We ran HSEsol on a (100)-oriented LuVO3 perovskite surface (11.1 Å film) and found that its calculated band gap is 2.34 eV. We ran WC on a (001)-oriented rock salt lead polonide surface (6.6 Å film) (remark: doubtful: it includes the strain energy of another functional's geometry) and found that its surface energy is 0.16 J/m2. When a (110)-oriented La2ScZn surface (#99) (5.0 Å film) is calculated with DFT (LDA) (remark: doubtful: it includes the strain energy of another functional's geometry), the surface energy is 0.99 J/m2. We ran r²SCAN+D3(BJ) on Pt2SSe3 (#11) and found that its mean spacing of the layers is 5.263 Å. We ran DFT-HSE06 on HfZr3O8 (#121) and found that its volume is 11.1 Å³/atom. When a neutral Al-on-As antisite (site 2 of 2) in GaAl2N2As (P1) (24-atom cell, from the pure elements) is calculated with r²SCAN+SOC (remark: doubtful: it includes the strain energy of another functional's geometry), the defect formation energy is 3.23 eV. When Ti5In2 (#12) is calculated with r²SCAN+D3(BJ)-ATM+SOC, the density of states within about 0.4 eV of the Fermi level is 1.028 states/eV per atom. When Cd at the In position (Cd_In) in Mg2HfIn (#123) (1 in 8) is calculated with SevenNet-0 (machine-learned potential), the substitution energy is 0.36 eV. When In4GaAlAs6 (#21) is calculated with DFT-r2SCAN, the lattice constant a is 5.954 Å, the lattice constant b is 17.92 Å and the lattice constant c is 5.954 Å. When Ti2V3Cu (#166) is calculated with DFT-r2SCAN, the density of states within about 0.4 eV of the Fermi level is 1.114 states/eV per atom. We ran DFT-r2SCAN on Bi at the Sb position (Bi_Sb) (9-fold site) in BaPd6Sb4 (#187) (1 in 12) and found that its lattice constant a is 7.728 Å, its lattice constant c is 4.372 Å, its mean distance from the doped site to its 9 nearest neighbours is 2.894 Å and its change in volume per atom is 1.049 %. We ran MACE-MPA-0 (machine-learned potential) on Nb substituting for Ta (next to 6 Ir, 5 Si and 4 Ta) in ZrTa3Ir4Si4 (Pm) (1 in 6) and found that its substitution energy is -0.16 eV. When Ti2Pt2S3Se5 (#6) is calculated with r²SCAN+D3(BJ), the lattice constant a is 6.187 Å, the lattice constant b is 3.574 Å, the lattice constant c is 11.31 Å and the β of the conventional cell is 90.03 °. When a neutral Sn-on-Se antisite (site 2 of 3) in TaSn4S7Se3 (P3m1) (45-atom cell, from the pure elements) is calculated with HSE06+D3(BJ) (remark: doubtful: it includes the strain energy of another functional's geometry), the defect formation energy is 1.32 eV. When a (10-10)-oriented Y3RhPd2Sn3 surface (#189) (19.5 Å film) is calculated with DFT-HSE06 (remark: doubtful: it includes the strain energy of another functional's geometry), the surface energy is 1.35 J/m2. When a neutral Te vacancy (V_Te) (site 3 of 5) in Hf3Sn2Se5Te5 (#1) (30-atom cell, from the pure elements) is calculated with r²SCAN+D3(BJ), the defect formation energy is 2.44 eV. In the lab, UIr2Si2 (P4/nmm) shows an ordered moment of 0.1 μB (CaBe2Ge2 type, for U, neutron diffraction). When UIr2Si2 (P4/nmm) is calculated with DFT-HSE06 (remark: not the ground state), the density of states within about 0.2 eV of the Fermi level is 0.325 states/eV per atom, the spin polarisation near the Fermi level is -18.57 % and the largest spin moment on one atom is 2.041 μB. We ran DFT-HSE06 on a (11-20)-oriented Zr2Nb2CN3 surface (#160) (7.9 Å film) and found that its work function is 3.02 eV. We ran DFT-r2SCAN on Ni at the Pt position (Ni_Pt) (next to 8 Al and 4 Pt) in MnPt3Al2 (#123) (1 in 12) and found that its lattice constant a is 2.851 Å, its lattice constant c is 10.56 Å, its mean distance from the doped site to its 12 nearest neighbours is 2.691 Å and its change in volume per atom is -1.250 %. We ran DFT-r2SCAN on Zn at the W position (Zn_W) in ditungsten boride (W2B) (#140) (1 in 16) and found that its lattice constant a is 5.563 Å, its lattice constant c is 4.730 Å, its mean distance from the doped site to its 15 nearest neighbours is 2.765 Å and its change in volume per atom is -0.551 %. When Br substituting for Se in a sheet of Sn2Te2Se (1 in 7) is calculated with DFT-r2SCAN, the substitution energy is -0.34 eV. When discandium carbide (Sc2C) (#164) is calculated with DFT (LDA), the density of states within about 0.4 eV of the Fermi level is 0.872 states/eV per atom. We ran DFT-HSE06 on Fr2SbAs2 (C2/m) (remark: doubtful) and found that its mean electron mass is 0.46 m_e. We ran DFT-r2SCAN on a neutral Pt-on-Fe antisite in MnFe2PtNi12 (I4/mmm) (32-atom cell) and found that its mean outward shift of the defect site's first shell of neighbours is 0.045 Å and its largest shift of a host atom is 0.052 Å. When C at the O position (C_O) in spinel Mg2VO4 (1 in 16) is calculated with DFT-HSE06, the density of states within about 0.4 eV of the Fermi level is 0.000 states/eV per atom, the net spin moment of the cell is 2 μB and the largest spin moment on one atom is 0.814 μB. When a neutral Al-on-La antisite in La3AlO (Pm-3m) (40-atom cell, from the pure elements) is calculated with DFT-PBEsol (remark: doubtful), the defect formation energy is 1.87 eV. We ran DFT-HSE06 on a neutral H interstitial in AgCuSnTe3 (P21/m) (24-atom cell, from the pure elements) (remark: doubtful: it includes the strain energy of another functional's geometry) and found that its defect formation energy is -0.11 eV. When Rh at the Pt position (Rh_Pt) (site 3 of 3) in a sheet of VPt3S2Se6 (16.7% Rh) is calculated with DFT-HSE06, the ionization energy is 5.87 eV. When Ca8Mg5Zn (#65) is calculated with GAM, the density of states within about 0.4 eV of the Fermi level is 0.792 states/eV per atom. We ran DFT-r2SCAN on Au2Ag8InSn (#2) and found that its volume is 18.2 Å³/atom. When the (110) surface of TaMoN (P4/nmm) (10.8 Å film) is calculated with DFT-r2SCAN, the density of states within about 0.2 eV of the Fermi level is 0.354 states/eV per atom. When La2Ir3PdSi4 (#115) is calculated with optB88-vdW, the density of states within about 0.4 eV of the Fermi level is 0.614 states/eV per atom.